First-principles data

When Ru at the In position (Ru_In) in bixbyite In2O3 (charge +2, spin 3/2, on the In site with 6 O at a mean 2.18 Å, about S6 symmetry, nucleus: Ru with 6 O at 1.96 to 1.97 Å, part of the defect and with the most spin) is calculated with DFT-HSE06 (remark: transition-metal guests' couplings missed their lab check; the orbital term is left out, and may be large), the principal ¹⁰¹Ru hyperfine value (smallest in size) is 62.7 MHz, the principal ¹⁰¹Ru hyperfine value (middle in size) is 66.9 MHz, the principal ¹⁰¹Ru hyperfine value (largest in size) is 66.9 MHz and the core-polarization part of the isotropic ¹⁰¹Ru hyperfine coupling is 21.2 MHz.
We ran DFT-HSE06 on Ru at an interstitial site (Ru_i) in monoclinic HfO2 (#14) (charge +2, spin 1, about Ci symmetry, nucleus: Ru with 4 O at 2.00 Å and 2 Hf at 2.56 to 2.57 Å, part of the defect and with the most spin) (remark: transition-metal guests' couplings missed their lab check; the ground state is unsure; the orbital term is left out, and may be large) and found that its principal ¹⁰¹Ru hyperfine value (smallest in size) is -6.99 MHz, its principal ¹⁰¹Ru hyperfine value (middle in size) is -41.6 MHz, its principal ¹⁰¹Ru hyperfine value (largest in size) is -72.6 MHz and its core-polarization part of the isotropic ¹⁰¹Ru hyperfine coupling is 19.6 MHz.